Task: estimate the r²SCAN result for Ti₂CoNiPt₄Al₄ in Cm, #8.
Answer: mean distance from Co to its 12 nearest neighbours 2.681 Å and mean distance from Ni to its 12 nearest neighbours 2.691 Å

Q: What does GGA-PBEsol give for Ni2Fe2CoPd2 in Pm?
A: The mean distance from Co to its 12 nearest neighbours is 2.588 Å and the mean distance from Pd to its 12 nearest neighbours is 2.612 Å.

Task: estimate the GGA-PBEsol result for Ni₆Co₂Cu₃Al in Immm, #71.
Answer: mean distance from Co to its 12 nearest neighbours 2.473 Å

Q: What does r²SCAN give for RuCo4NiCu2 in Immm?
A: The mean distance from Co to its 12 nearest neighbours is 2.536 Å.

Task: estimate the r²SCAN result for Cr₂Co₃Ir₃ in Fmmm, #69 (remark: doubtful).
Answer: mean distance from Co to its 12 nearest neighbours 2.624 Å

Task: estimate the r²SCAN result for WCoRh₇ in Fmm2, #42.
Answer: mean distance from Co to its 12 nearest neighbours 2.667 Å

Task: estimate the GGA-PBEsol result for Ti₂CoIr₃ in Pmn2₁, #31.
Answer: mean distance from Co to its 12 nearest neighbours 2.669 Å

Task: estimate the GGA-PBEsol result for Ti₇Fe₅Co in Cm, #8.
Answer: mean distance from Co to its 12 nearest neighbours 2.592 Å and mean distance from Fe to its 12 nearest neighbours 2.595 Å